When trigonal NaHfTi2N4 (space group #156) is calculated with r2SCAN, the bulk modulus is 169 GPa.